Relaxed structures from a DFT study of these cases:
- interstitial C in TiAlN2 (I41/amd)
- a neutral Al vacancy in TiAlN2 (I41/amd); reconstructed, with one Ti atom moved from its own site to a site of Al
- C trapped at a vacancy of Al in TiAlN2 (I41/amd); C next to 1 N, host N displaced off the lattice sites
- a neutral N vacancy in TiAlN2 (I41/amd)
- C trapped at a vacancy of N in TiAlN2 (I41/amd)
- a neutral Ti vacancy in TiAlN2 (I41/amd); reconstructed, with one Al atom moved from its own site to a site of Ti
- C trapped at a vacancy of Ti in TiAlN2 (I41/amd); C next to 1 N, one Al atom moved from its own site to a site of Ti, host N displaced off the lattice sites
- C migration by the interstitial mechanism in TiAlN2 (I41/amd); at rest C takes a site of N and pushes that atom out

They can include metastable forms, forms that only their symmetry keeps from distorting, and reference structures, such as a clean host or a free molecule. Many lattices were held, and may come from another functional. Learned potentials proposed many of the starting structures, and made any amorphous part.

A supercell (32 Al, 1 C, 64 N and 31 Ti atoms), relaxed in r2SCAN:
128
Lattice="-8.3154 -8.3154 0 8.3154 -8.3154 0 0 8.3154 8.3222" pbc="T T T"
Ti -0.006 -12.437 0.034
Al -2.097 -10.399 0
Al 2.105 -10.372 0.005
Ti -4.171 -8.315 0.019
N 6.223 -8.318 0.02
Al -6.284 -6.277 0.006
Al 2.105 -6.262 0
Al 6.266 -6.315 0.042
Ti -0.007 -4.198 0.026
Al 2.042 -2.052 0.018
N 2.071 -12.47 0.094
N -2.074 -12.44 0.086
N -6.218 -8.321 0.13
N -2.096 -8.319 0.113
N 2.088 -8.319 0.071
Ti 4.26 -8.315 0.093
N -2.084 -4.204 0.086
N 2.082 -4.177 0.094
N -0.01 -2.16 0.057
Al -2.058 -2.013 0.054
Al -0.101 0.008 0.234
N -2.081 -10.396 1.983
Ti 0.004 -10.418 2.036
N 2.078 -10.407 1.984
N -6.231 -6.212 1.995
N -2.083 -6.236 1.976
N 2.08 -6.225 1.978
N 6.24 -6.096 1.998
N -2.083 -2.216 2.005
N 2.091 -2.103 2.002
Ti -4.163 -10.385 2.076
Ti 4.216 -10.332 2.083
Al -2.096 -8.317 2.071
N 0.002 -8.313 2.121
Al 2.084 -8.316 2.061
Ti 4.225 -6.298 2.076
Ti -4.171 -6.247 2.071
Ti 0.003 -6.215 2.052
Ti 8.265 -6.224 2.124
Al -6.21 -4.154 2.08
Al -2.113 -4.171 2.074
Al 2.108 -4.153 2.074
N 0.014 -4.141 2.148
Al 6.209 -4.139 2.081
Ti -0.057 -2.075 2.127
N 0.138 -0.002 2.147
Al 2.086 -0.004 2.089
N 0.013 -12.474 2.185
N -4.161 -8.316 2.185
N 4.036 -8.315 2.166
N -4.173 -4.162 2.174
N 4.153 -4.154 2.174
Al 0.013 -8.368 3.988
N -2.093 -8.314 4.023
N 2.077 -8.316 4.052
Al 4.191 -8.31 4.13
Ti 6.23 -6.288 4.088
Ti -2.055 -6.226 4.147
Ti 2.058 -6.219 4.144
N 0.005 -6.043 4.12
N -6.24 -4.159 4.074
N 6.24 -4.158 4.083
N -2.099 -4.142 4.077
Al -0.011 -4.114 4.134
N 2.1 -4.14 4.065
Ti -2.096 -2.019 4.089
Al -0.074 0.004 4.102
N 2.111 0.003 4.081
Al -4.141 -8.31 4.173
N 4.152 -6.239 4.249
Al -4.145 -4.155 4.152
Al 4.163 -4.164 4.152
Al 8.307 -4.158 4.156
Ti -6.233 -2.078 4.174
N -4.162 -2.077 4.249
Ti 2.092 -2.067 4.171
Ti 6.238 -2.074 4.179
N -2.094 0.002 4.207
Ti 2.083 2.07 4.164
N 0.004 -10.39 4.254
N -4.151 -6.235 4.257
N -0.004 -2.067 4.255
N 4.162 -2.08 4.258
N -0.004 2.063 4.255
N -0.004 -7.782 5.702
N -4.151 -4.168 6.141
N 4.15 -4.165 6.141
N 0.007 -0.002 6.128
Ti -1.945 -8.337 6.203
Ti 1.957 -8.332 6.221
Al -0.006 -6.045 6.241
Ti -6.186 -4.172 6.249
N -0.001 -4.114 6.152
Ti 2.118 -4.142 6.245
Al -0.012 -2.079 6.236
Al -4.168 -2.046 6.242
N -4.192 -0.008 6.164
Ti 2.056 -0.003 6.22
N 4.186 -0.007 6.162
Al -4.184 2.035 6.236
Al -0.01 2.074 6.232
N 0 4.127 6.15
N -2.098 -6.202 6.333
N 2.096 -6.211 6.336
Ti -2.12 -4.157 6.261
Ti 6.187 -4.159 6.26
N -6.177 -2.137 6.342
N -2.088 -2.071 6.332
N 2.088 -2.073 6.343
N 6.187 -2.14 6.346
Al 4.179 -2.04 6.258
Ti -2.061 0 6.292
Al 4.194 2.03 6.25
N -2.09 2.064 6.331
N 2.091 2.067 6.339
Al -0.003 6.054 6.289
C 0.017 -8.736 6.696
N -4.157 -2.085 8.236
N -0.001 -2.074 8.209
N 4.165 -2.079 8.244
N -4.165 2.077 8.227
N 0 2.066 8.207
N 4.173 2.07 8.237
N -0.011 -6.277 8.26
Ti -4.15 -4.161 8.31
Ti 4.154 -4.168 8.31
Ti -0.012 -0.008 8.311
Al -2.097 2.079 8.318

A supercell (32 Al, 1 C, 64 N and 31 Ti atoms), relaxed in r2SCAN:
128
Lattice="-8.3154 -8.3154 0 8.3154 -8.3154 0 0 8.3154 8.3222" pbc="T T T"
N -0.124 -14.63 0.006
Ti -0.028 -12.458 0.001
Al -2.086 -10.404 0.008
Al -6.266 -10.34 -0.001
Al 6.256 -10.303 0.049
Ti -4.135 -8.299 0.01
Ti -0.003 -8.323 0.004
Al 2.096 -6.25 0.006
Al -2.049 -6.222 0.017
Ti 0.003 -4.162 0.005
N 2.07 -12.454 0.109
N -2.086 -12.433 0.087
N -6.29 -8.325 0.089
N -2.078 -8.314 0.123
N 2.096 -8.322 0.078
Ti 4.219 -8.326 0.104
Al -6.351 -6.28 0.133
Al 6.236 -6.344 0.065
N -2.068 -4.181 0.083
N 2.079 -4.146 0.091
Al -0.079 0 0.107
N -2.08 -10.391 1.983
N 2.077 -10.393 1.991
N -6.236 -6.215 2.018
N -2.079 -6.234 1.983
Ti -0.02 -6.231 2.031
N 2.077 -6.223 1.983
N 6.228 -6.098 2.005
N -2.077 -2.207 1.995
N 2.083 -2.103 1.993
Al 2.088 -12.451 2.083
Al -2.085 -12.444 2.081
Ti 0.008 -10.389 2.067
Ti 4.213 -10.335 2.079
Al -2.077 -8.327 2.079
Al 2.065 -8.311 2.082
Ti 4.229 -6.29 2.053
Ti -4.171 -6.239 2.068
Al -2.094 -4.163 2.075
Al 2.09 -4.161 2.078
Ti -0.051 -2.062 2.117
Ti 4.146 -2.076 2.075
N 0.133 -0.005 2.125
Al 2.075 -0.023 2.078
Ti -0.043 2.055 2.134
N 0.015 -12.471 2.176
N -4.176 -8.316 2.176
N -0.002 -8.314 2.178
N 4.032 -8.313 2.168
N -4.172 -4.159 2.174
N 0.006 -4.154 2.173
N 4.149 -4.148 2.169
N -2.096 -8.315 4.028
Ti -2.007 2.02 4.033
N 2.036 -8.311 4.076
Ti -2.128 -6.246 4.149
N 4.293 -6.24 4.105
N -2.093 -4.154 4.074
N 2.068 -4.16 4.066
N 6.266 -4.152 4.079
N -6.237 -4.138 4.072
Ti -2.077 -2.035 4.075
Al -4.043 0.029 4.11
Al -0.045 -0.02 4.102
N 2.094 -0.013 4.077
Al 0.001 -12.44 4.162
Ti 2.085 -10.38 4.165
Al -0.012 -8.319 4.159
N -0.074 -6.237 4.196
Ti 2.001 -6.24 4.163
Al -0.035 -4.167 4.162
Al 4.196 -4.194 4.152
Al -4.154 -4.139 4.154
N -4.152 -2.065 4.245
N -0.001 -2.074 4.245
Ti 2.08 -2.081 4.152
N 4.156 -2.082 4.249
Ti 6.233 -2.065 4.173
N -2.042 -0.002 4.203
Al 4.129 -0.01 4.153
Ti 2.077 2.078 4.16
N 0.003 -10.384 4.252
N -4.169 -6.237 4.263
N 0.023 2.072 4.267
N 2.798 -6.228 5.859
N -4.166 -4.146 6.14
N -0.051 -4.117 6.146
N 4.229 -4.097 6.144
N -4.091 -0.048 6.148
N 0.029 -0.019 6.141
Ti -2.106 -8.353 6.165
N -0.058 -8.349 6.164
Ti 2.112 -8.203 6.198
Ti 2.087 -4.258 6.24
Al 0.017 -2.104 6.234
Al -4.16 -2.045 6.236
Ti 2.056 0.005 6.228
N 4.153 -0.012 6.15
Al -3.82 2.06 6.248
Al 0.013 2.078 6.24
N 0.021 4.189 6.15
Al 0.024 -10.335 6.265
Al -0.198 -6.284 6.253
N -2.127 -6.233 6.326
Ti -2.095 -4.148 6.268
Ti 6.273 -4.08 6.262
N -2.072 -2.081 6.335
N 2.082 -2.103 6.335
Al 4.142 -2.088 6.25
N 6.243 -2.077 6.337
N -6.231 -2.044 6.333
Ti -2.024 -0.057 6.307
N -1.972 2.076 6.338
Al 4.154 2.063 6.252
Ti 2.085 4.159 6.251
N 2.082 2.081 6.351
C 1.655 -6.236 6.551
N -4.158 -2.071 8.23
N -0.001 -2.087 8.227
N 4.167 -2.08 8.239
N -4.12 2.082 8.223
N 0.015 2.084 8.221
N 4.165 2.075 8.229
Ti -4.154 -4.148 8.312
Al 2.095 -2.084 8.321
N 6.252 -0.014 8.252
Ti -4.149 4.143 8.314
N -0.009 6.314 8.255

A supercell (32 Al, 1 C, 64 N and 31 Ti atoms), relaxed in r2SCAN:
128
Lattice="-8.3154 -8.3154 0 8.3154 -8.3154 0 0 8.3154 8.3222" pbc="T T T"
Al -2.092 -10.388 0
Al 2.097 -10.374 0.004
C 6.455 -8.719 0.038
Ti -4.137 -8.311 0.015
Ti -0.021 -8.319 0.004
Al -6.271 -6.266 0.006
Al 2.069 -6.251 0.004
Al -2.078 -6.23 0
Al -2.122 -2.263 0.038
Al 2.075 -2.078 0.006
Al -1.932 -14.223 0.053
N 2.074 -12.489 0.098
N -2.069 -12.363 0.078
Ti 4.188 -8.373 0.079
N -6.27 -8.318 0.065
N -2.086 -8.315 0.123
N 2.067 -8.321 0.075
N -2.081 -4.217 0.079
N 2.067 -4.141 0.098
Al 0.098 -0.064 0.075
N -2.078 -10.379 1.991
N 2.076 -10.407 1.989
Ti 4.228 -6.286 2.04
N -6.233 -6.221 1.989
N -2.081 -6.244 1.985
N 2.071 -6.225 1.996
N 6.252 -6.012 2.013
N -2.081 -2.278 2.01
N 2.086 -2.096 1.998
Al -2.084 -12.397 2.115
Ti -4.165 -10.376 2.082
Ti 0.008 -10.381 2.068
Al -6.229 -8.32 2.081
Al -2.073 -8.314 2.09
Al 2.07 -8.312 2.076
Ti -4.168 -6.25 2.072
Ti 0.001 -6.247 2.077
Al -6.232 -4.156 2.092
Al -2.087 -4.213 2.099
Al 2.085 -4.161 2.087
Ti -0.065 -2.066 2.099
Ti -4.101 -2.045 2.085
N 0.147 0 2.111
Ti -0.048 2.054 2.115
N 0.022 -12.46 2.179
N -4.166 -8.315 2.189
N 0.002 -8.311 2.191
N 4.034 -8.321 2.156
N -4.176 -4.174 2.182
N 0.014 -4.165 2.176
N 4.144 -4.146 2.174
N -2.076 -8.316 4.06
N 2.061 -8.314 4.068
Ti 6.241 -6.286 4.062
N -6.239 -4.156 4.071
N -2.076 -4.166 4.084
N 2.078 -4.159 4.068
Al 4.161 -4.167 4.15
N 6.24 -4.138 4.095
Ti -2.082 -2.026 4.065
Al -4.078 0.004 4.097
Al -0.07 -0.004 4.087
N 2.097 0 4.074
Al -0.001 -12.451 4.158
Ti -2.079 -10.36 4.193
Al 0.014 -8.316 4.174
Ti -2.083 -6.25 4.186
Ti 2.084 -6.248 4.168
N 4.164 -6.244 4.237
Al -4.162 -4.161 4.155
Al 0.003 -4.168 4.156
Ti -6.23 -2.067 4.17
N -4.153 -2.071 4.247
N -0.004 -2.064 4.239
Ti 2.08 -2.072 4.157
N -2.077 0.004 4.183
Al 4.14 0.006 4.171
N -0.006 2.065 4.243
Ti 2.074 2.07 4.159
N 0.005 -10.381 4.272
N -4.165 -6.241 4.273
N 0.009 -6.241 4.266
N 4.152 -2.076 4.266
N 4.159 -4.172 6.132
N -4.159 -4.144 6.134
N 0.003 -4.147 6.138
N -4.16 0.003 6.139
N 0.004 0.001 6.13
N -0.004 4.157 6.137
Ti -2.096 -8.271 6.223
N 0.014 -8.31 6.188
Ti 2.12 -8.317 6.183
Ti 2.078 -4.163 6.242
Ti -2.076 -4.131 6.213
Al -4.151 -2.068 6.23
Al -0.005 -2.061 6.221
Al 4.154 -2.088 6.25
Ti 2.045 -0.001 6.215
N 4.157 -0.005 6.162
Al -4.147 2.068 6.227
Al -0.008 2.067 6.226
Ti -2.077 4.147 6.238
Ti 2.073 4.164 6.244
Al 0.01 -6.257 6.263
N -2.067 -6.154 6.287
N 2.085 -6.239 6.333
N -6.222 -2.076 6.324
N -2.077 -2.065 6.324
N 2.071 -2.08 6.331
N 6.231 -2.13 6.312
Ti -2.074 0.001 6.293
N -2.076 2.077 6.326
N 2.051 2.079 6.319
Al 4.145 2.087 6.279
Al -0.005 6.26 6.273
N 0.02 -6.278 8.243
N 4.099 -2.155 8.227
N -4.166 -2.073 8.22
N 0.01 -2.066 8.213
N -4.163 2.069 8.216
N 0.001 2.078 8.219
N 3.997 2.17 8.228
N 0.095 6.206 8.24
Ti 4.113 -4.196 8.317
Ti 0.066 -4.081 8.318
N 5.888 0.735 8.311
Ti 0.036 4.14 8.311
Ti 4.105 4.164 8.316
